{"formula": "reaction RhCp(CO)2* + H* → Rh(CO)2* + CpH* on Rh(211)", "xc": "r2SCAN+rVV10//rev-vdW-DF2", "remark": "the same calculation in rev-vdW-DF2 missed its lab check; a bond is so stretched that an adsorbate may be little more than its pieces; the saddle is only one stage's, and another may be higher; DFT didn't follow the whole path; the slab's lower magnetic state isn't used", "barrier height from the separately adsorbed reactants [eV]": 0.92}
{"formula": "elementary step CH2NCH* + O* → CH2NC* + OH* on Cu(111)", "xc": "r2SCAN+rVV10//rev-vdW-DF2", "remark": "the same calculation in rev-vdW-DF2 missed its lab check", "barrier height from the separately adsorbed reactants [eV]": 0.75}
{"formula": "elementary step IrHCl2* + H* → IrCl2* + H2* on Ir(111)", "xc": "RPBE//rev-vdW-DF2", "remark": "only an estimate, as no saddle converged", "barrier height from the separately adsorbed reactants [eV]": 1.22}
{"formula": "reaction Al(C2H5)3* + ScCp2Cl* → Al(C2H5)3Cl* + ScCp2* on Al/Sc-terminated Al3Sc(111)", "xc": "RPBE//rev-vdW-DF2", "barrier height from the separately adsorbed reactants [eV]": 0.81}
{"formula": "surface step MoH* + H* → Mo* + H2* over Si-terminated Mo3Si(110)", "xc": "r2SCAN+rVV10//rev-vdW-DF2", "remark": "the same calculation in rev-vdW-DF2 missed its lab check; the saddle is only one stage's, and another may be higher; DFT didn't follow the whole path", "barrier height from the separately adsorbed reactants [eV]": 1.01}
{"formula": "the reaction CH3CH(CH)NC(CH3)NCH(CH)CH3* + O* → CH3CH(C)NC(CH3)NCH(CH)CH3* + OH* on Co(0001)", "xc": "rev-vdW-DF2", "remark": "this method missed its lab check", "barrier height from the separately adsorbed reactants [eV]": 1.38}
{"formula": "AlF* + H* → Al* + HF* on the Al-terminated Al3Ta(110) surface", "xc": "r2SCAN+rVV10//rev-vdW-DF2", "remark": "the same calculation in rev-vdW-DF2 missed its lab check; a lower path, on which other bonds change too, may exist", "barrier height from the separately adsorbed reactants [eV]": 1.58}
{"formula": "step in which adsorbed MoOCl4 and adsorbed SiCl3 react to give adsorbed MoOCl3 and adsorbed SiCl4 on Si-terminated tetragonal MoSi2(112)", "xc": "rev-vdW-DF2", "remark": "this method missed its lab check; the surface itself rearranges; a lower path, on which other bonds change too, may exist; a much lower path may exist; further bonds break past the saddle", "barrier height from the separately adsorbed reactants [eV]": 1.90}
{"formula": "the reaction MoOCl4* + B* → MoOCl3* + BCl* on Mo(110)", "xc": "RPBE//rev-vdW-DF2", "remark": "the barrier may be far too high, as the path may not begin at the reactant's lowest pose", "barrier height from the separately adsorbed reactants [eV]": 0.68}
{"formula": "the reaction WF6* + B* → WF5* + BF* on W(110)", "xc": "optB88-vdW//rev-vdW-DF2", "remark": "the same calculation in rev-vdW-DF2 missed its lab check; an adsorbed state has a lower form, perhaps behind a barrier; DFT didn't follow the whole path", "barrier height from the separately adsorbed reactants [eV]": 0.59}
{"formula": "the reaction RuCl4* + AlCl3* → AlCl4* + RuCl3* on Al-terminated RuAl(100)", "xc": "r2SCAN+rVV10//rev-vdW-DF2", "remark": "the same calculation in rev-vdW-DF2 missed its lab check; close to its periodic image, so may depend on the cell's size", "barrier height from the separately adsorbed reactants [eV]": 1.17}
{"formula": "elementary step RuCl4* + Si* → RuCl3* + SiCl* on Ru(0001)", "xc": "RPBE//rev-vdW-DF2", "remark": "close to its periodic image, so may depend on the cell's size", "barrier height from the separately adsorbed reactants [eV]": 0.94}